Simulation summary

When alpha-cristobalite GeO₂ (evaluated at temperature T = 300 K) is calculated with r²SCAN, the phonon frequency at 50% of cumulative κ_lat (grain size 100 nm) is 77 cm^-1 and the phonon frequency at 90% of cumulative κ_lat (grain size 100 nm) is 202 cm^-1.
When Ag1 Bi1 S4 Zr1 (Imma, No. 74) (evaluated at temperature T = 300 K) is calculated with r²SCAN, the phonon frequency at 50% of cumulative κ_lat (grain size 100 nm) is 35 cm^-1 and the phonon frequency at 90% of cumulative κ_lat (grain size 100 nm) is 163 cm^-1.
We ran r²SCAN on O6 Pd1 Te1 Zn1 (P3̄1c, No. 163) (evaluated at temperature T = 300 K) and found that its phonon frequency at 50% of cumulative κ_lat (grain size 100 nm) is 94 cm^-1 and its phonon frequency at 90% of cumulative κ_lat (grain size 100 nm) is 253 cm^-1.
We ran r²SCAN on Dy2 S3 (Pnma, No. 62) (evaluated at temperature T = 600 K) and found that its phonon frequency at 50% of cumulative κ_lat (grain size 100 nm) is 61 cm^-1 and its phonon frequency at 90% of cumulative κ_lat (grain size 100 nm) is 129 cm^-1.
We ran r2SCAN+U on MgFeCr4O8 (Cm) (at 300 K) and found that its phonon frequency at 50% of cumulative κ_lat (grain size 100 nm) is 105 cm^-1 and its phonon frequency at 90% of cumulative κ_lat (grain size 100 nm) is 316 cm^-1.
When Ca1 Mg1 Si1 (Pnma, No. 62) (evaluated at temperature T = 300 K) is calculated with r²SCAN, the phonon frequency at 50% of cumulative κ_lat (grain size 100 nm) is 105 cm^-1 and the phonon frequency at 90% of cumulative κ_lat (grain size 100 nm) is 210 cm^-1.
We ran r²SCAN on Al3 B4 Dy1 O12 (R32, No. 155) (evaluated at temperature T = 600 K) and found that its phonon frequency at 50% of cumulative κ_lat (grain size 100 nm) is 142 cm^-1 and its phonon frequency at 90% of cumulative κ_lat (grain size 100 nm) is 383 cm^-1.
We ran r²SCAN on F6 Rh1 Ru1 (R3̄, No. 148) (evaluated at temperature T = 300 K) and found that its phonon frequency at 50% of cumulative κ_lat (grain size 100 nm) is 94 cm^-1 and its phonon frequency at 90% of cumulative κ_lat (grain size 100 nm) is 189 cm^-1.
When CaBi2O6 (P42/mnm) (at 300 K) is calculated with r²SCAN, the phonon frequency at 50% of cumulative κ_lat (grain size 100 nm) is 72 cm^-1 and the phonon frequency at 90% of cumulative κ_lat (grain size 100 nm) is 192 cm^-1.
When Cu2 Ge1 Hg1 S1 Te3 (Cm, No. 8) (evaluated at temperature T = 300 K) is calculated with r2SCAN+rVV10, the phonon frequency at 50% of cumulative κ_lat (grain size 100 nm) is 41 cm^-1 and the phonon frequency at 90% of cumulative κ_lat (grain size 100 nm) is 91 cm^-1.
We ran r²SCAN on Hf5Ge4 (Pnma) (at 600 K) and found that its phonon frequency at 50% of cumulative κ_lat (grain size 100 nm) is 49 cm^-1 and its phonon frequency at 90% of cumulative κ_lat (grain size 100 nm) is 105 cm^-1.
When O3-NaCoO₂ (R3̄m, No. 166) (evaluated at temperature T = 300 K) is calculated with r2SCAN+U, the phonon frequency at 50% of cumulative κ_lat (grain size 100 nm) is 184 cm^-1 and the phonon frequency at 90% of cumulative κ_lat (grain size 100 nm) is 352 cm^-1.
When NaCrSeS (R3m) (at 600 K) is calculated with r²SCAN, the phonon frequency at 50% of cumulative κ_lat (grain size 100 nm) is 93 cm^-1 and the phonon frequency at 90% of cumulative κ_lat (grain size 100 nm) is 169 cm^-1.
When Mn3 Se6 Ti1 (R3, No. 146) (evaluated at temperature T = 300 K) is calculated with r²SCAN, the phonon frequency at 50% of cumulative κ_lat (grain size 100 nm) is 50 cm^-1 and the phonon frequency at 90% of cumulative κ_lat (grain size 100 nm) is 105 cm^-1.
When β-LiErO₂ (evaluated at temperature T = 300 K) is calculated with r²SCAN, the phonon frequency at 50% of cumulative κ_lat (grain size 100 nm) is 73 cm^-1 and the phonon frequency at 90% of cumulative κ_lat (grain size 100 nm) is 283 cm^-1.
When Ba3 Hf2 O5 S2 (I4/mmm, No. 139) (evaluated at temperature T = 300 K) is calculated with r²SCAN, the phonon frequency at 50% of cumulative κ_lat (grain size 100 nm) is 95 cm^-1 and the phonon frequency at 90% of cumulative κ_lat (grain size 100 nm) is 276 cm^-1.